Simulation summary

CoSn intermetallic (Pnma)
functional: DFT (r2SCAN)
E_form: 0.15 eV per atom
experimental value: CoSn (P6/mmm): formation enthalpy = -7 kcal/mol (298 K)